Simulation summary

Q: What does PBEsol+U give for 6H-B Ba3NiSb2O9 (structure relaxed with r2SCAN+D3) (remark: on the structure from r²SCAN+D3)?
A: The electronic permittivity is 4.77.

Task: estimate the HSE06+D3 result for hexagonal Na2O2 (sodium peroxide) (P-62m).
Answer: lattice constant a 6.064 Å and lattice constant c 4.364 Å
Experimentally, it has a = 6.22, c = 4.47 Å (hexagonal).

Q: What does vdW-DF3-opt2 give for Nb2AlC MAX phase (P63/mmc)?
A: The volume is 14 Å³ per atom.

Q: What does PBE0 give for cubic lanthanum dihydride?
A: The magnetic moment is 0.0 μB per atom.